DFT results

Compound, Space group, Case, Method, Remark, Result
amorphous In-Zn oxide (In:Zn = 2:1), -, "In atom (bonded to 5 O; 3.16 Å from the defect) at an O vacancy holding one H (charge -1; as H on metal; the missing O was bonded to 3 In and 1 Zn; nearest metals In at 1.8 Å, In at 2.0 Å, Zn at 2.1 Å, In at 3.2 Å and In at 3.4 Å)", DFT-r2SCAN, "such values missed their lab check, which had only other elements; a learned potential made the glass; it may ionize in a larger cell; metals trap two of the electrons, and in HSE06 such forms are almost never as stable as charge +1; includes a lasting rearrangement of the glass; the sign means little, as η is near 1", quadrupole coupling C_Q of ¹¹⁵In -321 MHz; field-gradient asymmetry η 0.99
bare ruthenium(0001), -, "reaction Ru(tmm)(CO)3 → Ru(tmm)(CO)2* + CO* (Ru(tmm)(CO)3 = tricarbonyl(trimethylenemethane)ruthenium) at a full inhibitor layer of benzotriazole (bound by benzotriazole → C6H5N3*; 1.9 per nm²), at a gas pressure of 10 Pa, in a 1.57 nm² simulation cell", transition-state theory on rev-vdW-DF2//r2SCAN+rVV10, "not checked against measurements; from a constrained structure, not a true saddle; the inhibitors move aside, over an unknown barrier; with estimated vibrations", log10 of the reverse rate constant in s⁻¹ (250 °C) 8.4; log10 of the reaction probability per collision (250 °C) 0.0
gas-phase abstraction Ir(EtCp)(cod) + OH → Ir(cyclo[CH2CH2CHCHCH2CHCHCH])(EtCp) + H2O, -, "cod: 1,5-cyclooctadiene", transition-state theory with Eckart tunneling on PW6B95-D3(BJ)//ωB97X-D3(BJ), "not checked against measurements; overstated, as the saddle lies below the reactants", "log10 of the rate constant in cm³ molecule⁻¹ s⁻¹ (100 °C, high-pressure limit) -10.2; log10 of the rate constant in cm³ molecule⁻¹ s⁻¹ (200 °C, high-pressure limit) -10.8; log10 of the rate constant in cm³ molecule⁻¹ s⁻¹ (300 °C, high-pressure limit) -11.2; log10 of the rate constant in cm³ molecule⁻¹ s⁻¹ (400 °C, high-pressure limit) -11.4"
triclinic ZrHfO4, P-1, "Ti dopant on a Zr site (TiZr), alloy with an ordered atomic arrangement", DFT-HSE06, this charge state isn't settled, "distance from the Ti atom to its nearest neighbour, O (charge +2) 1.90 Å; displacement of the Ti atom from the lattice site (charge +2) 0.25 Å; distance from the Ti atom to its nearest neighbour, O (charge 0) 1.87 Å; displacement of the Ti atom from the lattice site (charge 0) 0.11 Å; distance from the Ti atom to its nearest neighbour, O (charge -1) 2.03 Å; displacement of the Ti atom from the lattice site (charge -1) 0.05 Å"
YCoIn5, P4/mmm, r2SCAN structure, LAK, -, "product ρλ of resistivity and mean free path (constant mean free path, along a) 16.7 ×10⁻¹⁶ Ω m²; product ρλ of resistivity and mean free path (constant mean free path, along c) 32.7 ×10⁻¹⁶ Ω m²; product ρλ of resistivity and mean free path (constant mean free path, from the conductivity's mean over directions) 20.0 ×10⁻¹⁶ Ω m²"
amorphous indium gallium zinc oxide with an atomic ratio of In:Ga:Zn = 1:2:1, -, "O atom (bonded to 2 In and 1 Ga at 1.81 to 2.11 Å) (the higher in coupling of 2 such), pristine structure from quench run 2", DFT-r2SCAN, such values missed their lab check; a learned potential made the glass, quadrupole coupling C_Q of ¹⁷O 5.50 MHz; field-gradient asymmetry η 0.59
bare Rh(111), -, "C atom (bonded to N and 2 C, and to Rh of the surface; one of 2 alike) of intact adsorbed benzotriazole, coverage 1.01 per nm²", r2SCAN ΔSCF on r2SCAN+rVV10 geometries, "its lab check passed, but had no case like this", "core-level C 1s binding energy (from the Fermi level, calibrated to one measured line) 285.34 eV"
clean TiN(100), -, "(2,4-dimethylpentadienyl)(ethylcyclopentadienyl)ruthenium adsorbed on a full inhibitor layer of 3-hexyne (bound by hexyne → C6H9* + ½ H2; 2.8 per nm²), supercell area of 1.78 nm²", r2SCAN+rVV10, not checked against measurements, molecular adsorption energy (negative if bound) -0.85 eV
amorphous In-Ga oxide (In:Ga = 1:2), -, "O atom (bonded to 3 In and 1 Ga; 2.90 Å from the defect) at interstitial H (charge +1; as a hydroxyl; nearest metals Ga at 2.3 Å, In at 2.5 Å, Ga at 2.7 Å, Ga at 2.8 Å and In at 3.1 Å)", DFT-r2SCAN, "not checked against measurements; a learned potential made the glass; without the cell's charged background, about 0.2 eV higher per unit of positive charge; with the core hole its sign may differ", initial-state O 1s binding-energy shift (relative to its element's mean in the defect-free film) 0.38 eV; initial-state O 1s binding-energy shift (relative to the same atom without the defect) 0.03 eV
a free-standing (101) film of 6 cation layers cut from tetragonal (P42/nmc) HfO2, -, "indexed on a 3.6 × 3.6 × 5.2 Å cell, bare, doped with 2 Sm for Hf and 1 O vacancy per 45 Å² cell, dopants in the outermost cation layer", PBEsol on r2SCAN+rVV10 geometries, not checked against measurements; the doped film is only metastable, solution energy (taking up bixbyite Sm2O3 and giving off monoclinic HfO2) -0.983 eV per Sm; change on doping in the vacuum-level step (face near the dopants minus far face) -0.24 eV
the C54 TiSi2(001) / 4 atomic planes of bcc Mo(110) / C54 TiSi2(001) junction, -, "listed from the bottom up, matched at 4:11:4 surface cells, strained by up to 2.6%, each crystal's close-packed rows turned from the last one's by 13° then 13°, with a the shortest axis and c the longest", DFT-r2SCAN, an idealized interface, net Bader charge per area of the lower TiSi2 -0.2 e/nm²; net Bader charge per area of the Mo 0.3 e/nm²; net Bader charge per area of the upper TiSi2 -0.2 e/nm²
InGaZnO4 in the amorphous phase, -, "O atom (bonded to 2 In and 2 Zn; 3.49 Å from the defect) at interstitial H (charge -1; as a hydroxyl; nearest metals Zn at 2.4 Å, Ga at 2.6 Å, In at 2.6 Å, In at 2.9 Å and Zn at 3.2 Å)", DFT-r2SCAN, "such values missed their lab check; a learned potential made the glass; it may ionize in a larger cell; metals trap two of the electrons, and in HSE06 such forms are almost never as stable as charge +1; includes a lasting rearrangement of the glass", quadrupole coupling C_Q of ¹⁷O 0.81 MHz; field-gradient asymmetry η 0.70
wz-AlN with a cation-site Lu concentration of 41.7%, -, "unstressed single-domain crystal, disorder represented by a single Al28Lu20N48 quasirandom cell", r2SCAN+rVV10, -, clamped-ion piezoelectric constant e33 -0.48 C/m²; internal-strain part of the piezoelectric constant e33 2.78 C/m²; clamped-ion elastic constant C33 346 GPa
bixbyite In2O3, -, "Re dopant on an In site (ReIn), lowest-energy structure taken separately for each charge", DFT-HSE06, the supercell may bias an open shell's anisotropy; not checked against measurements, "slope of the formation energy with tensile biaxial strain in the (001) plane (charge +2, Fermi level at the valence band top, minimum over orientations) 25 meV/%; slope of the formation energy with tensile biaxial strain in the (001) plane (charge +2, Fermi level at the valence band top, maximum over orientations) 39 meV/%; slope of the formation energy with tensile strain under uniaxial stress along [110] (charge +2, Fermi level at the valence band top, minimum over orientations) 8 meV/%; slope of the formation energy with tensile strain under uniaxial stress along [110] (charge +2, Fermi level at the valence band top, maximum over orientations) 13 meV/%"
amorphous Al2O3 with 7.2 OH/nm², -, "band of the rock of CH3 bonded to Si (mixed with the antisymmetric Si-C stretch of CH3 bonded to Si; the lower in wavenumber of 2 such; 2 modes per cell) at the reacting site after the step O-H* + SiMe3(NMe2) → O-SiMe3* + HNMe2, simulation cell of 1.1 nm²", DFT-PBEsol, "not checked against measurements; one small patch, and a learned potential made the glass; the product may have lower forms", "infrared intensity (per cell, field normal to the surface) 9.3 km/mol"
BCl3 on free-standing graphene, -, "non-dissociative adsorption, θ = 0.77 nm⁻²", r2SCAN+rVV10, -, deformation energy of the surface 0.00 eV; deformation energy of the adsorbate 0.00 eV; interaction energy of the deformed adsorbate and surface -0.38 eV; nonlocal dispersion term of the adsorption energy -0.24 eV; zero-point energy change on adsorption 0.01 eV; highest harmonic wavenumber of the adsorbate 943 cm-1
surface step H2O* + F* → HF* + OH* on the (111) face of copper, -, -, harmonic transition-state theory on RPBE//rev-vdW-DF2, a lower minimum lies just before the saddle, "log10 of the forward rate constant in s⁻¹ (200 °C, per site at unit coverages) 11.0; log10 of the forward rate constant in s⁻¹ (300 °C, per site at unit coverages) 11.3; log10 of the forward rate constant in s⁻¹ (400 °C, per site at unit coverages) 11.5"
gaseous RhCp2⁺, -, "singlet, cation of: bis(cyclopentadienyl)rhodium", ωB97X-D3(BJ), -, zero-point energy 4.701 eV
gas-phase conversion of Zn(CH3)2 to Zn(NH2NH)(CH3) via protonolysis by N2H4 with release of CH4, -, -, CCSD(T)//ωB97X-D3(BJ), -, reaction enthalpy at 298 K -34.5 kJ/mol
Cu at the Mo(110)/TiN(111) coincidence interface with Ti-terminated TiN, -, "area per solute 0.98 nm², supercell with 14:13 surface cells, rotation angle 0.8°, in-plane strains in TiN of 0.2% and -2.7%", DFT-PBEsol, "not checked against measurements; an idealized interface, with no sites tried inside the TiN", segregation energy from a substitutional site in bulk Mo (negative if bound) (most stable site) -0.35 eV
NaCl-type AlN with La substituting 8.33% of the cations, -, "fully relaxed, single Al44La4N48 SQS", DFT (LDA), the same calculation in r2SCAN+rVV10 missed its lab check, energy relative to the wurtzite phase 329.8 meV per formula unit
diamond cubic Si, -, "Ca interstitial defect (Ca_i), lowest-energy structure taken separately for each charge", DFT-HSE06, the spin is unsure; it may have changed its form; a charge isn't stable at this strain, transition level above the valence band top at +2% biaxial strain in the (001) plane in the most favourable orientation (+1/0) 0.939 eV
the gas-phase dissociation SiH2(iBu) → SiH2 + iBu, -, -, ωB97M-V//ωB97X-D3(BJ), not checked against measurements, bond dissociation energy at 0 K 2.53 eV
amorphous indium gallium zinc oxide with an atomic ratio of In:Ga:Zn = 2:1:3, -, "O atom (bonded to 1 In, 1 Ga and 2 Zn; to 1 In, 1 Ga and 1 Zn without the defect; 3.13 Å from the defect) at interstitial H (charge -1; as H on metal; nearest metals In at 1.8 Å, In at 2.5 Å, In at 2.9 Å, In at 3.2 Å and Zn at 3.3 Å)", LAK on r2SCAN geometries, such values missed their lab check; a learned potential made the glass; usually not the lowest form at this charge, quadrupole coupling C_Q of ¹⁷O -1.99 MHz
amorphous In-Zn-O with In:Zn = 1:5, -, "In atom (bonded to 5 O; to 6 O without the defect; 2.51 Å from the defect) (the lower in coupling of 2 such) at an O vacancy (charge +2; the missing O was bonded to 3 In and 2 Zn; nearest metals In at 2.5 Å, In at 2.5 Å, Zn at 2.5 Å, In at 2.6 Å and Zn at 2.7 Å)", HSE06 on r2SCAN geometries, "such values missed their lab check, which had only other elements; a learned potential made the glass", quadrupole coupling C_Q of ¹¹⁵In 112 MHz
clean (110) surface of tungsten, -, "Cl atom (bonded to Mo, and to W of the surface; one of 2 alike) of intact adsorbed MoCl5, areal coverage of 0.88 per square nanometer", r2SCAN on r2SCAN+rVV10 geometries, "may be in another magnetic state; at best metastable, as a reacted form is lower", "Bader charge of Cl (ground state) -0.56 e; Bader charge of Cl (with the core hole, counting its charge) -0.05 e; adsorbate's gain of Bader electrons with the core hole (which overstates the charge transfer) 0.67"
gas-phase dissociative ionization e⁻ + HfCpF3 → HfCpF2⁺ + F + 2 e⁻, -, -, r2SCAN-D4//ωB97X-D3(BJ), not checked against measurements, thermochemical threshold energy at 0 K 13.54 eV
amorphous SiO2 with 4.1 OH per nm², -, "full inhibitor layer of trimethoxy(phenyl)silane (bound by SiPh(OMe)3 + H* → SiC8H11O2* + CH4O), 1.45 nm² cell, 2.1 molecules per nm²", HSE06-D3(BJ)//r2SCAN+rVV10, r2SCAN+rVV10 missed its lab check on layers' densities and losses; one patch of a glass that a learned potential made; the slab has a lower form; this layer may not form, mean reaction energy per molecule -0.91 eV; reaction energy of putting back the most weakly held molecule -1.11 eV
gas-phase reaction HfCp2Me2 + NH3 → HfCpMe2(NH2) + CpH, -, -, CCSD(T)//PBE0-D3(BJ), not checked against measurements, reaction enthalpy at 298 K 90.8 kJ/mol
gaseous ZnEt2(NHMe2)⁻, -, "doublet, in loosely held pieces, anion of: (dimethylamine)diethylzinc", ωB97X-D3(BJ), the ion is at best metastable, shortest Zn-C distance 2.032 Å; Zn-N distance 3.548 Å
rock salt MgO, -, "Al dopant on a Mg site (AlMg), lowest-energy structure taken separately for each charge", DFT-HSE06, not checked against measurements, "change in formation energy at a hydrostatic volume change of -1.5% (charge +1, Fermi level at the valence band top) -53 meV; change in formation energy at a hydrostatic volume change of +1.5% (charge +1, Fermi level at the valence band top) 52 meV; change in formation energy at -2% biaxial strain in the (001) plane (charge +1, Fermi level at the valence band top) -59 meV; change in formation energy at +2% biaxial strain in the (001) plane (charge +1, Fermi level at the valence band top) 110 meV; change in formation energy at -1% strain under uniaxial stress along [110] (charge +1, Fermi level at the valence band top) 9 meV; change in formation energy at +1% strain under uniaxial stress along [110] (charge +1, Fermi level at the valence band top) 68 meV"
neutral N atom interacting with a neutral Pd atom in vacuum, -, minimum-energy electronic state among those found, scalar-relativistic r2SCAN, -, energy of the next electron configuration found above the lowest (1.6 Å apart) 0.84 eV